compound & symmetry & method & result \\
\hline
strontium silver antimonide (SrAgSb) & P6$_{3}$/mmc, #194 & r2SCAN+rVV10 & electron DOS effective mass 1.0 m₀; effective DOS N$_{c}$ (T = 300 K) 2.5e+19 cm^-3; gap to the next-higher conduction band 0.38 eV; hole mass 0.15 m₀; m*$_{DOS}$,h 0.28 m₀; effective DOS N$_{v}$ (T = 300 K) 3.8e+18 cm^-3 \\
gallium titanium vanadium selenide (GaTi$_{2}$V$_{2}$Se$_{8}$) & Imm2, #44 & DFT-r2SCAN & atomic volume 21.8 Å3/atom \\
C$_{5}$H$_{11}$GdO$_{8}$ & P2$_{1}$/m, #11 & r2SCAN+rVV10 & J$_{s}$ 0.35 T \\
ErSbO$_{4}$ & P2$_{1}$/c, #14 & r2SCAN shifted to the HSE06 gap & refractive index at 589 nm for light polarized at 31° to a 1.94; RI at 589 nm (40° from the c axis) 1.98; n (E ∥ b, λ = 589 nm) 1.99 \\
La3Ga3Ge2 & Cmcm & DFT-r2SCAN & heat of formation -0.81 eV atom⁻¹ \\
intermetallic Cu$_{3}$AgZn$_{2}$ & C2/m, #12 & DFT-r2SCAN & Im ε$_{inter}$ at ħω = 0.5 eV 105; Im ε$_{inter}$ at ħω = 0.75 eV 33; Im ε$_{inter}$ at ħω = 1 eV 11; Im ε$_{inter}$ at ħω = 1.25 eV 5.4; Im ε$_{inter}$ at ħω = 1.5 eV 3.1; Im ε$_{inter}$ at ħω = 2 eV 1.7 \\
ScNiIO$_{6}$ & P$\bar{3}$1c, #163 & DFT-r2SCAN & magnitude of the Ni spin magnetic moment with spin-orbit coupling 1.70 μB \\
intermetallic NbPdPt$_{6}$ & Fmmm, #69 & DFT-r2SCAN & ⟨q$_{Bader}$⟩(Nb) 1.72 e; ⟨q$_{Bader}$⟩(Pd) -0.03 e; ⟨q$_{Bader}$⟩(Pt) -0.28 e \\